Simulation summary

## GaN, pair made of a zinc-for-gallium substitution and a vacant nitrogen site (ZnGa–VN), charge +1, spin 1/2, about Cs symmetry, nucleus: Ga with 4 N at 1.93 to 2.00 Å, 5.28 Å from the atom with the most spin, mean of 2 alike
DD-PBE0 on HSE06 geometries results
remark: this charge is never the stable one
nuclear quadrupole coupling constant (NQCC) of gallium-69: 15.8 MHz
Voronoi spin population of the atom: 0.004 electrons

## β-Ga2O3, beryllium-for-gallium substitution (BeGa), charge +1, spin 1, on the Ga site with 4 O at a mean 1.84 Å, about C1 symmetry, nucleus: Ga with 4 O at 1.81 to 1.93 Å, 3.37 Å from the atom with the most spin
DD-PBE0 on HSE06 geometries results
remark: a lower, rearranged state exists
nuclear quadrupole coupling constant (NQCC) of gallium-69: 31.3 MHz
Voronoi spin population of the atom: -0.007 electrons

## MgO, pair made of a boron-for-magnesium substitution and a gallium-for-magnesium substitution (BMg–GaMg), charge +1, spin 1/2, about Cs symmetry, nucleus: Ga with 6 O at 1.96 to 2.13 Å, part of the defect, 3.47 Å from the atom with the most spin
PBEsol on HSE06 geometries results
remark: this charge is never the stable one
nuclear quadrupole coupling constant (NQCC) of gallium-69: -8.64 MHz
Voronoi spin population of the atom: 0.005 electrons